PBE+U predicts that pyrochlore manganese pyroantimonate has a largest spin moment on one atom of 4.660 μB.